Simulation summary

When Y3InAg2 (P-3m1) is calculated with DFT (LDA), the formation energy is -0.44 eV/atom.
When hexagonal MgGa₅ (P6̄2m, no. 189) is calculated with DFT-PBEsol, the volume per atom is 18.1 Å^3/atom.
When CaPdF6 (Fm-3m) is calculated with evGW0@PBEsol, the calculated minimum vertical band gap is 6.774 eV.
When K2Tl2Se3S (Fmm2) is calculated with DFT-PBEsol (remark: doubtful), the average high-frequency dielectric constant is 7.411 and the direction-averaged n(0) is 2.722.
We ran DFT-r2SCAN on orthorhombic Ga₂S₃ (Imm2, no. 44) (+1% biaxial strain in the (001) plane, other dimensions held) and found that its calculated minimum vertical band gap is 2.042 eV. Experimentally, unstrained Ga2S3 (Cc) has a band gap of 3.2 eV.
When tetragonal HfNi₂Cu (I4/mmm, no. 139) is calculated with DFT (LDA), the formation energy is -0.41 eV/atom.
When orthorhombic Ag₂CuAl₃ (Cmmm, no. 65) (on the lattice of Ru2CuAl3) is calculated with mBEEF, the DOS within ~0.2 eV of E_F is 0.259 states/eV per atom.
When rhombohedral MgHgZn₂S₄ (R3m, no. 160) is calculated with DFT-r2SCAN, the effective mass of electrons is 0.18 m₀.
We ran DFT-PBEsol on rhombohedral SrPdF₆ (R3̄m, no. 166) and found that its elastic stiffness constant C33 is 144.6 GPa, its elastic stiffness constant C44 is 28.93 GPa, its Poisson's ratio (Voigt–Reuss–Hill average) is 0.353, its longitudinal acoustic velocity (polycrystalline average) is 4.159 km s⁻¹, its transverse elastic wave velocity in the polycrystal is 1.983 km s⁻¹ and its Debye temperature from elastic constants is 282.0 K.
We ran DFT-r2SCAN on monoclinic CrRh₂Pt (C2/m, no. 12) and found that its lattice constant a is 5.400 Å, its unit-cell edge length b is 5.401 Å, its unit cell dimension c is 3.815 Å, its density is 13.52 g/cc, its average nearest-neighbor distance ⟨d_NN⟩ is 2.699 Å and its average distance d_avg from Cr to the 12 nearest atoms is 2.699 Å.
When rhombohedral ordered Ga₀.₅Al₀.₅N (R3̄m, no. 166) (at 6 GPa) is calculated with PET-OMAD-S (machine-learned potential), the volume per atom is 8.6 Å^3/atom.
We ran DFT-r2SCAN on trigonal CrTiSiC₃ (P3m1, no. 156) and found that its DOS within ~0.2 eV of E_F is 0.199 states/eV per atom, its spin polarisation in the vicinity of the Fermi level is 92.38 % and its max. atomic spin moment m_s is 1.857 Bohr magnetons.
We ran CAM-B3LYP on orthorhombic SrO₂ (Pna2₁, no. 33) (on the lattice of CaO2) and found that its max. Γ phonon freq. (computed cell) is 1065 cm^-1.
When HfMoGe (Pnma) (-0.5% biaxial strain in the (010) plane) is calculated with DFT-HSE06, the DOS within ~0.4 eV of E_F is 0.321 states/eV per atom, the total energy per atom referenced to zero strain is 0.679 meV per atom and the average in-plane normal stress (+ tensile, − compressive) is -1.356 GPa.
We ran DFT-PBEsol on tetragonal CuAgAl₂O₄ (I4̄, no. 82) and found that its DOS within ~0.4 eV of E_F is 0.489 states/eV per atom and its max. Γ phonon freq. (computed cell) is 784.6 cm^-1.
We ran PET-OMat-S (machine-learned potential) on orthorhombic Zr₂RuSi₂ (Immm, no. 71) (-0.5% uniaxial strain along [001]) and found that its lowest Γ-point phonon frequency excluding acoustic modes (imaginary reported as negative) is 156.7 cm^-1.
We ran DFT-r2SCAN on cubic Hf₂Ru₆C (Fm3̄m, no. 225) and found that its electron-phonon coupling parameter is 0.491 and its electron mean free path at 300 K is 6.120 nm.
When monoclinic In₃Y₂SbTe₆ (Cm, no. 8) is calculated with DFT-PBEsol, the average distance d_avg from Y to the 6 nearest atoms is 3.063 Å and the average distance d_avg from Sb to the 6 nearest atoms is 3.061 Å.
When rhombohedral Ba₂Zn₃ (R3̄m, no. 166) is calculated with r2SCAN+SOC, the calculated band-gap energy is 0.00 eV.
When Sr2SnO2SeS (Cm) (-1% biaxial strain in the (100) plane) is calculated with DFT-r2SCAN, the longest Sn bond length in the first coordination shell is 1.988 Å and the strain along the (100) plane normal is 0.711 %.
When orthorhombic VCo₂ (Immm, no. 71) (on the lattice of WCo2) is calculated with AM05, the magnetic moment is 0.52 μB/atom.
We ran WC on orthorhombic In₂SnPb (F222, no. 22) and found that its DOS within ~0.4 eV of E_F is 0.494 states/eV per atom.
When orthorhombic CaAg₃Ga₂ (Cmmm, no. 65) (+2% biaxial strain in the (001) plane) is calculated with DFT-r2SCAN, the longest Ag bond length in the first coordination shell is 3.544 Å and the strain along the (001) plane normal is -1.273 %.
We ran DFT-PBEsol on orthorhombic BaAuZn₂Ga (Imm2, no. 44) (at 2 GPa) and found that its volume per atom is 21.0 Å^3/atom.